DFT results

splitting of chemisorbed SiF3N(CH3)2 into adsorbed SiF2N(CH3)2 and a fluorine adatom on Si-terminated C54-type TiSi2(111)
functional: harmonic transition-state theory on r2SCAN+rVV10//rev-vdW-DF2
remark: the same calculation in rev-vdW-DF2 missed its lab check on barriers; the saddle is mainly another motion than the bond's breaking
log10 of the forward rate coefficient in s⁻¹ at 200 °C: 2.3
log10 of the forward rate coefficient in s⁻¹ at 300 °C: 3.8
log10 of the forward rate coefficient in s⁻¹ at 400 °C: 4.9
log10 of the site-normalized backward rate constant in s⁻¹ at unit coverages, 300 °C: 2.4
log10 of the fraction of gas-phase collisions with the surface that lead to reaction at 300 °C: -8.8

Mo(OH)* + H* → Mo* + H2O* on the silicon-terminated (110) surface of Mo5Si3
functional: harmonic transition-state theory on RPBE//rev-vdW-DF2
remark: probably too high; only an estimate, as no saddle converged
log10 of the forward rate coefficient in s⁻¹ per surface site at 200 °C, for unit coverages of the reactants: -7.4
log10 of the forward rate coefficient in s⁻¹ per surface site at 300 °C, for unit coverages of the reactants: -3.7
log10 of the forward rate coefficient in s⁻¹ per surface site at 400 °C, for unit coverages of the reactants: -1.1
log10 of the site-normalized backward rate constant in s⁻¹ at unit coverages, 300 °C: 13.1